Simulation summary

We ran HSE06 on a (11-20)-oriented Cs₂AgAuTe₂ surface (P-6m2) (4.7 Å film) and found that its ionization potential is 4.16 eV.
When a neutral oxygen vacancy defect (Vac_O) (site 5 of 5) in TaNbO₅ (Cc) (28-atom cell, from the pure elements) is calculated with PBEsol, the formation energy is 4.60 eV.
When a 2D slab of TaSn₂S₄Se₂ (Cm) (2 layers) is calculated with vdW-DF-cx (remark: doubtful: the cells may differ in a second way, such as a distortion that only some of them made, so their differences needn't come from the stated change), the density of states within about 0.2 eV of the Fermi level is 0.213 states/eV per atom.
When a (100)-oriented CaAu₂GaAl surface (P4/nmm) (8.6 Å film) is calculated with HSE06 (remark: doubtful: it includes the strain energy of another functional's geometry), the surface energy is 0.94 J/m².
We ran optPBE-vdW on a neutral nitrogen vacancy defect (Vac_N) (next to 6 Nb) in TaNb₇N₅ (Amm2) (26-atom cell, from the pure elements) (remark: doubtful: it includes the strain energy of another functional's geometry) and found that its formation energy is 2.61 eV.
We ran HSE06 on Ni₂Si (Pmmn) and found that its density of states within about 0.2 eV of the Fermi level is 0.234 states/eV per atom.
When a (11-20)-oriented Mg₂CdZnSe₄ surface (P3m1) (8.3 Å film) is calculated with HSE06, the ionization potential is 6.54 eV.
When germanium-site aluminum (Al_Ge) in La₄GeTe₃ (Cmmm) (1 in 4) is calculated with r2SCAN, the lattice constant a is 9.190 Å, the lattice constant b is 12.94 Å, the lattice constant c is 4.554 Å, the mean distance from the doped site to its 6 nearest neighbours is 3.146 Å and the change in volume per atom is 0.582 %.